First-principles data

## FeKO2 (Immm)
r2SCAN+U results
computed band-gap energy: 3.05 eV

## HP-Bi2O3
DFT (r2SCAN) results
energy separation to the next conduction band at the CBM: 0.41 eV
minimum splitting between the top two valence bands near the VBM: 0.00 eV
lowest hole effective mass in any crystal direction: 0.78 m₀
highest hole effective mass in any crystal direction: 6.01 m₀
energy separation between the VBM and the opposite-spin valence band edge: 0.00 eV
vertical energy spacing from the valence band edge to the next band below: 0.38 eV

## Li3MnCr2O6 (P-1)
r2SCAN+U results
net spin moment: 0.00 μB/atom

## ordered SnTa0.5Nb0.5P3O12 (R3)
r2SCANh results
average volume per atom: 14.0 Å³ per atom

## GeTiZn2 (P4/mmm)
DFT (r2SCAN) results
lowest antisite pair formation energy: 0.12 eV

## AlCl6I3 (P-1)
DFT (r2SCAN) results
net spin moment: 0.00 μB/atom

## GeTe4Zr (Cmc21)
DFT (r2SCAN) results
magnitude of the exchange splitting of the conduction band edge: 0.00 eV
energy separation to the next conduction band at the CBM: 0.00 eV
minimum splitting between the top two valence bands near the VBM: 0.10 eV
lowest hole effective mass in any crystal direction: 0.32 m₀
highest hole effective mass in any crystal direction: 0.82 m₀
energy separation between the VBM and the opposite-spin valence band edge: 0.00 eV

## Ga4Ni4Pr3 (I-43m), (211) surface plane
RPBE results
N adsorption energy (RPBE): -1.05 eV